Simulation summary

Ag1 O2 Pb1 [R-3m] by r²SCAN, from the Fermi surface => average unscreened plasma frequency 4.02 eV
Zr2Se3 [C2/m] by r²SCAN => net magnetic moment μ 0.00 μB/atom
elpasolite K2NaVF6 by r²SCAN+U (remark: the magnetic order is undecided) => site magnetic moment (max.) 1.53 μ_B, μ_0M_s 0.16 T, energy of the lowest non-ferromagnetic order relative to the ferromagnetic state 0.0 meV per magnetic atom
Th5IrTe4 [C2/m] by r²SCAN+rVV10 => hyperbolic bandwidth 0.00 eV, CIELAB chroma C*_ab 13, CIE 1976 lightness (L*) 63, a* 9, b* 9, lowest plasma energy ħω_p over all polarisations 1.95 eV
O5 Pb1 Si2 [C2] by r²SCAN => mass density 4.93 g cm⁻³, ΔE vs. competing phases 69 meV atom⁻¹
SrIrN [P4/mmm] by r²SCAN+D3 => mass density 8.72 g cm⁻³, total DOS at the Fermi energy 0.247 per eV per atom
Os1 Re2 Si1 V2 [P-3m1] by r²SCAN => volume 13.4 A^3/atom
barium zincate (BaZnO2) [P3121] by r²SCAN => ε_∞ (r2SCAN) 3.89
C1 Ca1 S3 [R-3c] by HSE => ΔE_f -0.64 eV per atom
As2 Ti3 Zr1 [I4mm] by r²SCAN => minimum over directions of the r2SCAN phonon-limited resistivity ρ at room temperature 25.38 μΩ·cm, resistivity anisotropy ρ_max/ρ_min (r2SCAN) 5.2, ρ_ph(77 K) from Ziman's formula with r2SCAN 4.16 μΩ·cm, phonon-limited (1/ρ)(dρ/dT) at room temperature from r2SCAN 0.383 % per K, electron transport lifetime τ_tr at room temperature (Drude model, r2SCAN) 12.9 fs, unscreened plasma frequency ω_p from the r²SCAN functional 3.31 eV
As2O3 [Pc] by HSE => calculated smallest direct gap 5.03 eV; vs experimental value: As2O3 (monoclinic, P21/c): band gap = 4.0 eV
Mg1 Yb3 [Pm-3m] by GGA-PBEsol => thermal pressure coefficient at room temperature (PBEsol) 1.37 MPa/K, absolute value of the temperature derivative of pressure at constant volume and 300 K, calculated with PBEsol 1.37 MPa/K
barium iron tantalate (Ba2FeTaO6) [Fm-3m] by HSE => calculated bandgap energy 3.44 eV
rock-salt CaO [Fm-3m] by r²SCAN => ε_∞ (r2SCAN) 3.52; vs experimental value: electronic permittivity = 3.4 (square of refractive index)
SrHgAs2O7 [P-1] by r²SCAN => volume 14.1 A^3/atom
Cl3 Eu1 Rb1 [Pm-3m] by r²SCAN+rVV10 => volume 34.4 A^3/atom